Computed values

When bulk MoB2 (phase not stated) is measured, the band gap is 0 eV (a metal, no gap).
Task: estimate the DFT (LDA) result for the (10-10) surface of MoB2 (P63/mmc) (10.1 Å film).
Answer: calculated bandgap 0.0 eV

Task: estimate the DFT (r2SCAN) result for a neutral H vacancy in Mn2NH (R-3m) (28-atom cell, from the pure elements) (remark: doubtful).
Answer: energy of formation 0.1 eV

Q: What does LAK give for neutral antisite molybdenum on the niobium sublattice (Mo_Nb) in MoNbSe₃Te (P3m1, no. 156) (24-atom simulation cell)?
A: The electronic DOS in a window of about ±0.4 eV centered on the Fermi energy is 0.335 states/eV per atom.

Task: estimate the DFT-PBE result for the (010) facet of Zn₄S₂SeTe (Cm, no. 8) (10.1-Å-thick slab).
Answer: calculated Eg (direct) 1.905 eV

Task: estimate the DFT-PBEsol result for the (001) surface of RhSi (P21/c) (5.1 Å film) (remark: doubtful: it includes the strain energy of another functional's geometry).
Answer: surface energy σ 1.7 J/m²

Task: estimate the rev-vdW-DF2 result for an ultrathin sheet of α-titanium trichloride (layer number N = 1).
Answer: work function Φ 5.4 eV

Task: estimate the DFT-PBEsol result for an oxygen substitutional on nitrogen (O_N) (next to 3 Cr and 3 W) in CrMoW₂N₄ (P3̄m1, no. 164) (1-in-16 replacement) (remark: doubtful).
Answer: a-axis lattice constant 2.823 Å, lattice constant c 11.08 Å, mean distance between the dopant and its 6 nearest neighbours 2.190 Å and per-atom volume change ΔV/V0 0.469 %

Task: estimate the PBE+D3(BJ) result for a bromine substitutional on tellurium (Br_Te) (next to 3 Sb) in InSbTe₃ (R3m, no. 160) (4.76% Br-doped).
Answer: electronic DOS in a window of about ±0.4 eV centered on the Fermi energy 0.268 states/eV per atom